antipolar o-phase of HfO2 with space group P 2_1/b 2_1/c 2_1/a (Pbca), clamped to the polar phase's (011) plane at +3% biaxial strain, in its own lowest orientation by HSE06 on r²SCAN+rVV10 geometries (remark: not checked against measurements) -> ΔE vs. polar Pca21 film 12.7 meV per formula unit
tetragonal (P42/nmc) Hf0.5Zr0.5O2 with Ce on 6.25% of the cation sites, clamped to the polar phase's (111) plane at -2% biaxial strain, in its own lowest orientation, one quasi-random Hf15Zr15Ce2O64 cell by LDA (remark: the same calculation in r2SCAN+rVV10 missed its lab check; the tetragonal cell is distorted, and is tetragonal only on average) -> ΔE vs. polar Pca21 film 11.0 meV per formula unit
P42/nmc-phase Hf0.5Zr0.5O2 whose cation sites are 6.25% Ga and whose O sites are 1.56% vacant, the vacancies compensating the dopant, clamped to the polar phase's (111) plane at +2% biaxial strain, in its own lowest orientation, one quasi-random Hf15Zr15Ga2O63 cell by LDA (remark: the same calculation in r2SCAN+rVV10 missed its lab check; the tetragonal cell is distorted, and is tetragonal only on average) -> ΔE vs. polar Pca21 film -0.3 meV per formula unit
Ca-substituted m-phase HfO2 (P21/c) with a Ca cation fraction of 3.12% and a compensating O-vacancy fraction of 1.56%, clamped to the polar phase's (111) plane at -2% biaxial strain, in its own lowest orientation, one quasi-random Hf31CaO63 cell by HSE06 on r²SCAN+rVV10 geometries (remark: not checked against measurements; the monoclinic phase is strongly distorted) -> ΔE vs. polar Pca21 film -16.8 meV per formula unit
ZrO2, tetragonal, S.G. P42/nmc, 6.25% of cation sites occupied by Ti, clamped to the polar phase's (001) plane at -1% biaxial strain, in its own lowest orientation, one quasi-random Zr30Ti2O64 cell by HSE06 on r²SCAN+rVV10 geometries (remark: the same calculation in r2SCAN+rVV10 missed its lab check) -> ΔE vs. polar Pca21 film 19.6 meV per formula unit
Hf0.5Zr0.5O2, tetragonal, S.G. P42/nmc, 6.25% of cation sites occupied by Si, clamped to the polar phase's (001) plane at -2% biaxial strain, in its own lowest orientation, one quasi-random Hf15Zr15Si2O64 cell by r²SCAN+rVV10 (remark: this method missed its lab check; the tetragonal cell is distorted, and is tetragonal only on average) -> ΔE vs. polar Pca21 film -46.5 meV per formula unit
Pca2₁ ZrO2 with 6.25% Ce on the cation sites, clamped to the polar phase's (111) plane at +2% biaxial strain, in its own lowest orientation, one quasi-random Zr30Ce2O64 cell by r2SCAN (remark: not checked against measurements) -> ΔE vs. polar Pca21 film 0.0 meV per formula unit
Ca-doped antipolar orthorhombic Pbca ZrO2 with 3.12% Ca on the cation sites and 1.56% charge-compensating O vacancies on the O sites, clamped to the polar phase's (111) plane at +2% biaxial strain, in its own lowest orientation, one quasi-random Zr31CaO63 cell by PBEsol (remark: not checked against measurements) -> ΔE vs. polar Pca21 film 1.1 meV per formula unit
polar orthorhombic (Pca21) Hf0.5Zr0.5O2 with Ge on 6.25% of the cation sites, clamped to the polar phase's (111) plane at +1% biaxial strain, in its own lowest orientation, one quasi-random Hf15Zr15Ge2O64 cell by LDA (remark: not checked against measurements) -> ΔE vs. polar Pca21 film 0.0 meV per formula unit
Mg-doped antipolar orthorhombic Pbca HfO2 with 3.12% Mg on the cation sites and 1.56% charge-compensating O vacancies on the O sites, clamped to the polar phase's (111) plane at +3% biaxial strain, in its own lowest orientation, one quasi-random Hf31MgO63 cell by LDA (remark: not checked against measurements) -> ΔE vs. polar Pca21 film 2.5 meV per formula unit
polar o-ZrO2 with 3.12% of the cations replaced by Mg and 1.56% of the O sites left vacant as compensation, clamped to the polar phase's (111) plane at -3% biaxial strain, in its own lowest orientation, one quasi-random Zr31MgO63 cell by r2SCAN (remark: not checked against measurements) -> ΔE vs. polar Pca21 film 0.0 meV per formula unit
antipolar orthorhombic Pbca Hf0.5Zr0.5O2 with a titanium cation fraction of 6.25%, clamped to the polar phase's (001) plane at +2% biaxial strain, in its own lowest orientation, one quasi-random Hf15Zr15Ti2O64 cell by r2SCAN (remark: not checked against measurements) -> ΔE vs. polar Pca21 film -2.2 meV per formula unit